Simulation summary

rhombohedral KMn$_{11}$O$_{17}$ (space group #160) by r2SCAN -> net moment 1.52 μB/atom